Calculated properties

With HSE06 on r2SCAN geometries, we obtain for a Ga atom (neighbours O at 1.89, 1.91, 1.93, 1.99 and 2.09 Å; nearest metal Ga at 2.94 Å; 4.52 Å from the defect) at an O vacancy holding one H (charge 0; as H on metal; the missing O was bonded to 3 Ga; nearest metals Ga at 1.8 Å, Ga at 2.1 Å, Ga at 2.1 Å, In at 3.2 Å and Ga at 3.4 Å) in amorphous In-Ga-O with In:Ga = 1:5 (remark: a learned potential made the glass; it may ionize in a larger cell; this form is never the stable one in HSE06) a s-orbital spin population in the atom's PAW sphere of 0.007 electrons, an atomic p spin population (PAW sphere) of 0.005 electrons and a d-projected spin population within the atomic PAW sphere of 0.001 electrons.
Calculations on a Ga atom (neighbours O at 1.84, 1.84, 1.85 and 1.85 Å; nearest metal Zn at 2.89 Å; 4.41 Å from the defect) at an O vacancy holding one H (charge 0; as H on metal; the missing O was bonded to 1 Ga and 3 Zn; nearest metals Zn at 1.7 Å, Zn at 2.0 Å, Ga at 2.2 Å, Zn at 2.7 Å and Zn at 3.0 Å) in amorphous Ga-Zn-O with Ga:Zn = 1:1 with LAK on r2SCAN geometries (remark: a learned potential made the glass; it may ionize in a larger cell; this form is never the stable one in HSE06) yield a s-orbital spin population in the atom's PAW sphere of 0.003 electrons, an atomic p spin population (PAW sphere) of 0.002 electrons and a d-projected spin population within the atomic PAW sphere of 0.001 electrons.
With LAK on r2SCAN geometries, we obtain for an In atom (neighbours O at 2.08, 2.11, 2.11 and 2.24 Å; nearest metal Ga at 2.66 Å; 3.11 Å from the defect) at an O vacancy holding one H (charge 0; as H on metal; the missing O was bonded to 3 In; nearest metals In at 1.9 Å, In at 2.3 Å, In at 2.8 Å, In at 3.1 Å and Ga at 3.1 Å) in amorphous In-Ga-Zn oxide (In:Ga:Zn = 4:1:1) (remark: a learned potential made the glass; the structure isn't a minimum in HSE06; this form is never the stable one in HSE06) a s-orbital spin population in the atom's PAW sphere of 0.069 electrons, an atomic p spin population (PAW sphere) of 0.057 electrons and a d-projected spin population within the atomic PAW sphere of 0.011 electrons.
With r²SCAN, we obtain for a Zn atom (neighbours O at 1.93, 1.96, 2.01 and 2.01 Å; nearest metal Zn at 2.68 Å; 3.13 Å from the defect) at an O vacancy holding one H (charge 0; as H on metal; the missing O was bonded to 1 In and 2 Zn; nearest metals Zn at 1.7 Å, Zn at 2.0 Å, In at 2.3 Å, Zn at 3.0 Å and Zn at 3.1 Å) in amorphous indium gallium zinc oxide with an atomic ratio of In:Ga:Zn = 1:1:2 (remark: a learned potential made the glass; this form is never the stable one in HSE06) a s-orbital spin population in the atom's PAW sphere of 0.001 electrons, an atomic p spin population (PAW sphere) of 0.001 electrons and a d-projected spin population within the atomic PAW sphere of 0.002 electrons.
With LAK on r2SCAN geometries, we obtain for an O atom (neighbours Ga at 1.86 Å (which has 3 O), Ga at 1.90 Å (4 O), In at 2.48 Å (5 O); 3.23 Å from the defect) at an O vacancy holding one H (charge 0; as H on metal; the missing O was bonded to 1 In, 2 Ga and 1 Zn; nearest metals Ga at 1.9 Å, Zn at 2.1 Å, Ga at 2.5 Å, In at 2.7 Å and Ga at 3.3 Å) in amorphous indium gallium zinc oxide with an atomic ratio of In:Ga:Zn = 2:3:1 (remark: a learned potential made the glass; it may ionize in a larger cell; this form is never the stable one in HSE06) a s-orbital spin population in the atom's PAW sphere of 0.011 electrons and an atomic p spin population (PAW sphere) of 0.070 electrons.
With HSE06 on r2SCAN geometries, we obtain for an In atom (neighbours O at 2.15, 2.20, 2.20, 2.25, 2.25 and 2.26 Å; nearest metal Zn at 2.99 Å; 5.7 Å from the defect) at an O vacancy holding one H (charge 0; as H on metal; the missing O was bonded to 2 In and 1 Zn; nearest metals Zn at 1.9 Å, In at 2.1 Å, In at 2.9 Å, In at 3.2 Å and In at 3.4 Å) in amorphous In-Zn-O with In:Zn = 1:1 (remark: a learned potential made the glass; it may ionize in a larger cell; this form is never the stable one in HSE06) a s-orbital spin population in the atom's PAW sphere of 0.002 electrons, an atomic p spin population (PAW sphere) of 0.000 electrons and a d-projected spin population within the atomic PAW sphere of 0.000 electrons.
Calculations on an In atom (neighbours O at 2.09, 2.11, 2.13, 2.18 and 2.23 Å; nearest metal Zn at 2.97 Å; 2.16 Å from the defect) at an O vacancy with one H 2.5 Å away (charge 0; as H on metal; the missing O was bonded to 3 In; the metals nearest to the vacant site are In at 2.1 Å, In at 2.1 Å, In at 2.2 Å, Zn at 2.9 Å and Ga at 3.5 Å) in amorphous InGaZnO4 (cooled at 3 K/ps) with r²SCAN (remark: a learned potential made the glass; it may ionize in a larger cell; this form is never the stable one in HSE06) yield a s-orbital spin population in the atom's PAW sphere of 0.031 electrons, an atomic p spin population (PAW sphere) of 0.028 electrons and a d-projected spin population within the atomic PAW sphere of 0.007 electrons.
Calculations on an In atom (neighbours O at 2.13, 2.16, 2.19, 2.20, 2.22 and 2.53 Å; nearest metal Zn at 3.24 Å; 5.16 Å from the defect) at an O vacancy holding one H (charge 0; as H on metal; the missing O was bonded to 2 In and 1 Zn; nearest metals In at 1.9 Å, Zn at 2.0 Å, In at 2.5 Å, Ga at 3.3 Å and In at 3.5 Å) in amorphous indium gallium zinc oxide with an atomic ratio of In:Ga:Zn = 3:1:1 with LAK on r2SCAN geometries (remark: a learned potential made the glass; it may ionize in a larger cell; this form is never the stable one in HSE06) yield a s-orbital spin population in the atom's PAW sphere of 0.004 electrons, an atomic p spin population (PAW sphere) of 0.002 electrons and a d-projected spin population within the atomic PAW sphere of 0.000 electrons.
With LAK on r2SCAN geometries, we obtain for an O atom (neighbours Ga at 1.93 Å (which has 4 O), In at 2.10 Å (3 O), In at 2.10 Å (5 O), Zn at 2.30 Å (5 O); 3.19 Å from the defect) at an O vacancy holding one H (charge 0; as H on metal; the missing O was bonded to 3 In and 1 Zn; nearest metals In at 1.9 Å, In at 2.4 Å, Zn at 2.5 Å, In at 2.6 Å and Zn at 3.6 Å) in amorphous indium gallium zinc oxide with an atomic ratio of In:Ga:Zn = 4:2:3 (remark: a learned potential made the glass; it may ionize in a larger cell; this form is never the stable one in HSE06) a s-orbital spin population in the atom's PAW sphere of 0.006 electrons and an atomic p spin population (PAW sphere) of 0.051 electrons.
Calculations on an In atom (neighbours O at 2.13, 2.17, 2.17 and 2.18 Å; nearest metal Zn at 3.10 Å; 2.05 Å from the defect) with the most spin in its sphere at an O vacancy holding one H (charge 0; as H on metal; the missing O was bonded to 2 In and 1 Zn; nearest metals In at 2.1 Å, In at 2.2 Å, Zn at 2.8 Å, In at 3.5 Å and Zn at 3.7 Å) in amorphous In-Zn-O with In:Zn = 2:1 with LAK on r2SCAN geometries (remark: a learned potential made the glass; it may ionize in a larger cell; this form is never the stable one in HSE06) yield a s-orbital spin population in the atom's PAW sphere of 0.169 electrons, an atomic p spin population (PAW sphere) of 0.095 electrons and a d-projected spin population within the atomic PAW sphere of -0.002 electrons.
With HSE06 on r2SCAN geometries, we obtain for a Zn atom (neighbours O at 1.92, 1.95, 2.15 and 2.37 Å; nearest metal In at 2.81 Å; 1.94 Å from the defect) at an O vacancy with one H 2.8 Å away (charge 0; as H on metal; the missing O was bonded to 2 In, 1 Ga and 1 Zn; the metals nearest to the vacant site are In at 1.2 Å, Zn at 1.9 Å, Ga at 2.5 Å, In at 3.2 Å and Zn at 3.4 Å) in amorphous indium gallium zinc oxide with an atomic ratio of In:Ga:Zn = 1:3:6 (remark: a learned potential made the glass; it may ionize in a larger cell; this form is never the stable one in HSE06) a s-orbital spin population in the atom's PAW sphere of 0.030 electrons, an atomic p spin population (PAW sphere) of 0.025 electrons and a d-projected spin population within the atomic PAW sphere of 0.012 electrons.
Calculations on an In atom (neighbours O at 2.01, 2.05, 2.09 and 2.09 Å; nearest metal In at 3.27 Å; 6.77 Å from the defect) at an O vacancy holding one H (charge 0; as H on metal; the missing O was bonded to 2 In and 1 Ga; nearest metals Ga at 2.1 Å, In at 2.4 Å, In at 2.8 Å, In at 3.2 Å and In at 3.5 Å) in amorphous indium gallium zinc oxide with an atomic ratio of In:Ga:Zn = 10:1:1 with HSE06 on r2SCAN geometries (remark: a learned potential made the glass; it may ionize in a larger cell; this form is never the stable one in HSE06) yield a s-orbital spin population in the atom's PAW sphere of 0.006 electrons, an atomic p spin population (PAW sphere) of 0.004 electrons and a d-projected spin population within the atomic PAW sphere of 0.001 electrons.
With LAK on r2SCAN geometries, we obtain for an In atom (neighbours O at 2.08, 2.10, 2.12 and 2.14 Å; nearest metal Ga at 2.99 Å; 1.84 Å from the defect) at an O vacancy with one H 3.4 Å away (charge 0; as H on metal; the missing O was bonded to 3 In and 1 Zn; the metals nearest to the vacant site are Ga at 1.7 Å, In at 1.8 Å, In at 2.3 Å, Zn at 2.9 Å and In at 3.6 Å) in amorphous In-Ga-Zn oxide (In:Ga:Zn = 2:1:1) (remark: a learned potential made the glass; this form is never the stable one in HSE06) a s-orbital spin population in the atom's PAW sphere of 0.016 electrons, an atomic p spin population (PAW sphere) of 0.018 electrons and a d-projected spin population within the atomic PAW sphere of 0.010 electrons.
With r²SCAN, we obtain for a Ga atom (neighbours O at 1.81, 1.85 and 1.90 Å; H at 1.58 Å; nearest metal In at 2.95 Å; 1.58 Å from the defect) at an O vacancy holding one H (charge 0; as H on metal; the missing O was bonded to 1 In and 3 Ga; nearest metals Ga at 1.4 Å, Ga at 2.2 Å, In at 2.3 Å, Ga at 2.7 Å and Ga at 3.3 Å) in amorphous In-Ga-O with In:Ga = 1:2 (remark: a learned potential made the glass; it may ionize in a larger cell; this form is never the stable one in HSE06) a s-orbital spin population in the atom's PAW sphere of 0.043 electrons, an atomic p spin population (PAW sphere) of 0.044 electrons and a d-projected spin population within the atomic PAW sphere of 0.001 electrons.
With HSE06 on r2SCAN geometries, we obtain for a Zn atom (neighbours O at 1.92, 1.95 and 2.03 Å; nearest metal Ga at 2.56 Å; 2.07 Å from the defect) at an O vacancy with one H 3.7 Å away (charge 0; as H on metal; the missing O was bonded to 3 Ga; the metals nearest to the vacant site are Ga at 1.5 Å, Zn at 2.1 Å, Ga at 2.6 Å, Ga at 3.1 Å and In at 4.0 Å) in amorphous indium gallium zinc oxide with an atomic ratio of In:Ga:Zn = 1:4:1 (remark: a learned potential made the glass; this form is never the stable one in HSE06) a s-orbital spin population in the atom's PAW sphere of 0.060 electrons, an atomic p spin population (PAW sphere) of 0.068 electrons and a d-projected spin population within the atomic PAW sphere of 0.017 electrons.
Calculations on a Ga atom (neighbours O at 1.82, 1.84, 1.86 and 1.86 Å; nearest metal Ga at 2.97 Å; 4.01 Å from the defect) at an O vacancy holding one H (charge 0; as H on metal; the missing O was bonded to 3 Ga; nearest metals Ga at 1.9 Å, Ga at 2.1 Å, Ga at 2.1 Å, Ga at 3.1 Å and Ga at 3.6 Å) in Ga₂O₃ in the amorphous phase with LAK on r2SCAN geometries (remark: a learned potential made the glass; this form is never the stable one in HSE06) yield a s-orbital spin population in the atom's PAW sphere of 0.008 electrons, an atomic p spin population (PAW sphere) of 0.007 electrons and a d-projected spin population within the atomic PAW sphere of 0.001 electrons.
With r²SCAN, we obtain for a Ga atom (neighbours O at 1.83, 1.86 and 1.96 Å; nearest metal Ga at 2.72 Å; 2.26 Å from the defect) with the most spin in its sphere at an O vacancy holding one H (charge 0; as H on metal; the missing O was bonded to 2 Ga and 1 Zn; nearest metals Ga at 1.7 Å, Zn at 1.9 Å, Ga at 2.3 Å, Zn at 3.0 Å and In at 3.4 Å) in amorphous indium gallium zinc oxide with an atomic ratio of In:Ga:Zn = 2:1:2 (remark: a learned potential made the glass; it may ionize in a larger cell; this form is never the stable one in HSE06) a s-orbital spin population in the atom's PAW sphere of 0.148 electrons, an atomic p spin population (PAW sphere) of 0.115 electrons and a d-projected spin population within the atomic PAW sphere of -0.001 electrons.
Calculations on an O atom (neighbours In at 2.15 Å (which has 6 O), In at 2.18 Å (4 O), In at 2.20 Å (5 O), In at 2.22 Å (6 O); 3.3 Å from the defect) at an O vacancy with one H 2.5 Å away (charge 0; as H on metal; the missing O was bonded to 3 In and 1 Zn; the metals nearest to the vacant site are In at 2.0 Å, In at 2.4 Å, In at 2.5 Å, In at 2.5 Å and Zn at 3.7 Å) in amorphous In-Zn-O with In:Zn = 5:1 with LAK on r2SCAN geometries (remark: a learned potential made the glass; it may ionize in a larger cell; this form is never the stable one in HSE06) yield a s-orbital spin population in the atom's PAW sphere of 0.005 electrons and an atomic p spin population (PAW sphere) of 0.045 electrons.
With LAK on r2SCAN geometries, we obtain for an H atom (neighbours Ga at 1.62 Å (which has 3 O), Zn at 1.97 Å (3 O); nearest O at 2.76 and 2.85 Å) at an O vacancy holding one H (charge 0; as H on metal; the missing O was bonded to 1 Ga and 3 Zn; nearest metals Ga at 2.0 Å, Zn at 2.0 Å, Zn at 2.3 Å, Zn at 2.4 Å and Ga at 3.6 Å) in amorphous Ga-Zn-O with Ga:Zn = 1:2 (remark: a learned potential made the glass; this form is never the stable one in HSE06) a s-orbital spin population in the atom's PAW sphere of 0.010 electrons.
Calculations on an O atom (neighbours Ga at 1.94 Å (which has 5 O), Zn at 2.02 Å (4 O), Ga at 2.03 Å (4 O), In at 2.31 Å (4 O); 1.83 Å from the defect) at an O vacancy with one H 3.8 Å away (charge 0; as H on metal; the missing O was bonded to 1 In and 2 Ga; the metals nearest to the vacant site are In at 1.5 Å, Ga at 1.8 Å, Zn at 2.3 Å, Ga at 2.8 Å and Zn at 3.7 Å) in amorphous indium gallium zinc oxide with an atomic ratio of In:Ga:Zn = 1:2:1 with r²SCAN (remark: a learned potential made the glass; this form is never the stable one in HSE06) yield a s-orbital spin population in the atom's PAW sphere of 0.005 electrons and an atomic p spin population (PAW sphere) of 0.071 electrons.
Calculations on an O atom (neighbours Ga at 1.82 Å (which has 4 O), Ga at 1.87 Å (4 O), In at 2.14 Å (5 O); 2.8 Å from the defect) at an O vacancy (charge +1; the missing O was bonded to 1 In and 2 Ga; nearest metals Ga at 1.6 Å, In at 2.1 Å, Ga at 2.8 Å, In at 3.4 Å and Ga at 3.5 Å) in amorphous In-Ga-O with In:Ga = 1:1 with HSE06 on r2SCAN geometries (remark: a learned potential made the glass) yield a s-orbital spin population in the atom's PAW sphere of 0.006 electrons and an atomic p spin population (PAW sphere) of 0.032 electrons.
Calculations on an O atom (neighbours Ga at 1.85 Å (which has 4 O), Zn at 1.94 Å (4 O), In at 2.05 Å (2 O); 3.57 Å from the defect) at an O vacancy holding one H (charge 0; as H on metal; the missing O was bonded to 1 In and 2 Zn; nearest metals Zn at 1.8 Å, Zn at 1.9 Å, In at 2.5 Å, Zn at 2.8 Å and In at 3.0 Å) in amorphous indium gallium zinc oxide with an atomic ratio of In:Ga:Zn = 1:1:4 with HSE06 on r2SCAN geometries (remark: a learned potential made the glass; this form is never the stable one in HSE06) yield a s-orbital spin population in the atom's PAW sphere of 0.006 electrons and an atomic p spin population (PAW sphere) of 0.099 electrons.
With HSE06 on r2SCAN geometries, we obtain for an H atom (neighbours Ga at 1.65 Å (which has 4 O), Ga at 1.95 Å (3 O); nearest O at 2.55 and 2.58 Å) at an O vacancy holding one H (charge 0; as H on metal; the missing O was bonded to 3 Ga; nearest metals Ga at 1.8 Å, Ga at 1.9 Å, Ga at 2.5 Å, Ga at 3.0 Å and Zn at 3.0 Å) in amorphous Ga-Zn-O with Ga:Zn = 5:1 (remark: a learned potential made the glass; this form is never the stable one in HSE06) a s-orbital spin population in the atom's PAW sphere of 0.015 electrons.
With LAK on r2SCAN geometries, we obtain for an H atom (neighbours Zn at 1.75 Å (which has 3 O), Zn at 1.80 Å (3 O); nearest O at 2.70 and 2.79 Å) at an O vacancy holding one H (charge 0; as H on metal; the missing O was bonded to 1 In and 3 Zn; nearest metals Zn at 1.9 Å, Zn at 2.2 Å, Zn at 2.2 Å, In at 2.7 Å and Zn at 3.1 Å) in amorphous In-Zn-O with In:Zn = 1:5 (remark: a learned potential made the glass; it may ionize in a larger cell; this form is never the stable one in HSE06) a s-orbital spin population in the atom's PAW sphere of 0.005 electrons.
With r²SCAN, we obtain for an O atom (neighbours Ga at 1.86 Å (which has 3 O), Ga at 1.90 Å (4 O), Zn at 2.07 Å (5 O), Zn at 2.46 Å (5 O); 2.83 Å from the defect) at an O vacancy holding one H (charge 0; as H on metal; the missing O was bonded to 1 Ga and 2 Zn; nearest metals Zn at 1.6 Å, Ga at 1.9 Å, Zn at 1.9 Å, Zn at 3.1 Å and Zn at 3.5 Å) in amorphous Ga-Zn-O with Ga:Zn = 1:5 (remark: a learned potential made the glass; it may ionize in a larger cell; this form is never the stable one in HSE06) a s-orbital spin population in the atom's PAW sphere of 0.007 electrons and an atomic p spin population (PAW sphere) of 0.063 electrons.
With LAK on r2SCAN geometries, we obtain for an In atom (neighbours O at 2.09, 2.20, 2.24, 2.27 and 2.31 Å; nearest metal Zn at 2.96 Å; 1.83 Å from the defect) at an O vacancy with one H 2.1 Å away (charge 0; as H on metal; the missing O was bonded to 2 In, 1 Ga and 1 Zn; the metals nearest to the vacant site are In at 1.7 Å, In at 1.8 Å, Ga at 2.5 Å, Zn at 2.6 Å and Zn at 3.2 Å) in amorphous indium gallium zinc oxide with an atomic ratio of In:Ga:Zn = 2:1:3 (remark: a learned potential made the glass; this form is never the stable one in HSE06) a s-orbital spin population in the atom's PAW sphere of 0.051 electrons, an atomic p spin population (PAW sphere) of 0.054 electrons and a d-projected spin population within the atomic PAW sphere of 0.015 electrons.
Calculations on an O atom (neighbours Ga at 1.84 Å (which has 4 O), Ga at 1.91 Å (3 O), Zn at 1.98 Å (4 O); 2.77 Å from the defect) at an O vacancy holding one H (charge 0; as H on metal; the missing O was bonded to 2 Ga and 1 Zn; nearest metals Ga at 1.8 Å, Ga at 1.8 Å, Zn at 2.2 Å, Ga at 3.0 Å and Zn at 3.1 Å) in amorphous Ga-Zn-O with Ga:Zn = 2:1 with LAK on r2SCAN geometries (remark: a learned potential made the glass; this form is never the stable one in HSE06) yield a s-orbital spin population in the atom's PAW sphere of 0.008 electrons and an atomic p spin population (PAW sphere) of 0.055 electrons.
Calculations on an O atom (neighbours Ga at 1.85 Å (which has 4 O), In at 2.13 Å (3 O), In at 2.14 Å (5 O); 3.47 Å from the defect) at an O vacancy holding one H (charge 0; as H on metal; the missing O was bonded to 2 In and 1 Ga; nearest metals Ga at 1.8 Å, In at 2.4 Å, In at 2.5 Å, Ga at 3.1 Å and Zn at 3.2 Å) in amorphous In-Ga-Zn oxide (In:Ga:Zn = 3:1:2) with LAK on r2SCAN geometries (remark: a learned potential made the glass; it may ionize in a larger cell; this form is never the stable one in HSE06) yield a s-orbital spin population in the atom's PAW sphere of 0.011 electrons and an atomic p spin population (PAW sphere) of 0.052 electrons.